First-principles data

Formula  Symmetry  Functional  Result
YAl6Si18O2N30  P1  r2SCAN  mean Bader charge (Y) 2.10 e; mean Bader charge (Al) 2.52 e; mean Bader charge (Si) 3.19 e; mean Bader charge (O) -1.73 e; mean Bader charge (N) -2.37 e
K2SrPuO4  P2/m  r²SCAN+U  mean Bader charge (K) 0.81 e; mean Bader charge (Sr) 1.55 e; mean Bader charge (Pu) 2.33 e; mean Bader charge (O) -1.37 e
C$_3$S$_2$Cl$_4$  P2$_1$/c, No. 14  r²SCAN+rVV10  mean Bader charge (C) 0.03 e; mean Bader charge (S) 0.45 e; mean Bader charge (Cl) -0.24 e
vanadium tungsten nitride (VWN)  P4/nmm, No. 129  r2SCAN  mean Bader charge (V) 1.46 e; mean Bader charge (W) 0.15 e; mean Bader charge (N) -1.61 e
calcium silver tantalum oxide (Ca$_2$Ag$_3$TaO$_6$)  C2/m, No. 12  r2SCAN  mean Bader charge (Ag) 0.52 e; mean Bader charge (Ca) 1.58 e; mean Bader charge (Ta) 3.01 e; mean Bader charge (O) -1.29 e
CaSc$_3$Ni$_8$ intermetallic  R3m, No. 160  r2SCAN  mean Bader charge (Ca) 1.21 e; mean Bader charge (Sc) 1.50 e; mean Bader charge (Ni) -0.71 e
cesium lanthanum bismuth telluride (Cs$_3$LaBi$_2$Te$_6$)  C2/m, No. 12  r²SCAN+rVV10  mean Bader charge (Cs) 0.75 e; mean Bader charge (La) 1.76 e; mean Bader charge (Bi) 0.91 e; mean Bader charge (Te) -0.97 e
K$_3$Fe$_5$(PO$_4$)$_6$  C2/c, No. 15  r²SCAN+U  mean Bader charge (K) 0.90 e; mean Bader charge (Fe) 2.03 e; mean Bader charge (P) 3.88 e; mean Bader charge (O) -1.51 e
Hf4ZrGa  C2/m  r2SCAN  mean Bader charge (Hf) 0.21 e; mean Bader charge (Zr) 0.51 e; mean Bader charge (Ga) -1.34 e
Sc$_3$Co intermetallic  Pnma, No. 62  r2SCAN  mean Bader charge (Sc) 0.98 e; mean Bader charge (Co) -2.95 e
LaY$_2$Au$_6$ intermetallic  Immm, No. 71  r2SCAN  mean Bader charge (La) 1.67 e; mean Bader charge (Y) 1.82 e; mean Bader charge (Au) -0.89 e
Li$_4$SBr$_2$  P4$_1$22, No. 91  r2SCAN  mean Bader charge (Li) 0.90 e; mean Bader charge (S) -1.74 e; mean Bader charge (Br) -0.92 e
NaGe$_2$N$_3$  Cmc2$_1$, No. 36  r2SCAN  mean Bader charge (Na) 0.85 e; mean Bader charge (Ge) 2.12 e; mean Bader charge (N) -1.70 e
lanthanum yttrium copper sulfide (La$_2$YCuS$_5$)  Pnma, No. 62  r2SCAN  mean Bader charge (La) 1.92 e; mean Bader charge (Y) 2.02 e; mean Bader charge (Cu) 0.48 e; mean Bader charge (S) -1.27 e
C$_7$H$_6$FNS  P$\bar{1}$, No. 2  r²SCAN+rVV10  mean Bader charge (C) 0.11 e; mean Bader charge (H) 0.21 e; mean Bader charge (N) -1.29 e; mean Bader charge (S) -0.06 e; mean Bader charge (F) -0.69 e
C$_{11}$H$_{14}$N$_2$O$_3$  P1, No. 1  r²SCAN+rVV10  mean Bader charge (C) 0.36 e; mean Bader charge (H) 0.09 e; mean Bader charge (O) -1.19 e; mean Bader charge (N) -0.85 e
SrAcZn$_2$ intermetallic  Fm$\bar{3}$m, No. 225  r2SCAN  mean Bader charge (Sr) 1.24 e; mean Bader charge (Ac) 1.24 e; mean Bader charge (Zn) -1.24 e
manganese nickel arsenide (MnNi$_{14}$As)  P4/mmm, No. 123  r2SCAN  mean Bader charge (Mn) 0.68 e; mean Bader charge (Ni) -0.03 e; mean Bader charge (As) -0.19 e
ScZr$_2$Co$_3$ intermetallic  P4/mmm, No. 123  r2SCAN  mean Bader charge (Sc) 1.47 e; mean Bader charge (Zr) 1.36 e; mean Bader charge (Co) -1.40 e
LiFe5O8  P4332  r²SCAN+U  mean Bader charge (Li) 0.90 e; mean Bader charge (Fe) 1.88 e; mean Bader charge (O) -1.29 e
Ca$_4$TbO(BO$_3$)$_3$  Cm, No. 8  r2SCAN  mean Bader charge (Ca) 1.61 e; mean Bader charge (Tb) 2.23 e; mean Bader charge (B) 2.40 e; mean Bader charge (O) -1.59 e
Zr$_3$Rh$_2$PtAl$_3$ intermetallic  P$\bar{6}$2m, No. 189  r2SCAN  mean Bader charge (Zr) 1.62 e; mean Bader charge (Rh) -2.65 e; mean Bader charge (Pt) -3.58 e; mean Bader charge (Al) 1.34 e
C$_6$H$_{20}$I$_4$N$_2$O$_2$Pb  P2$_1$/c, No. 14  r²SCAN+rVV10  mean Bader charge (N) -1.13 e; mean Bader charge (H) 0.23 e; mean Bader charge (Pb) 1.02 e; mean Bader charge (C) 0.26 e; mean Bader charge (O) -1.18 e; mean Bader charge (I) -0.62 e
TlNCl  Immm  r²SCAN+rVV10  mean Bader charge (Tl) 0.72 e; mean Bader charge (N) -0.02 e; mean Bader charge (Cl) -0.70 e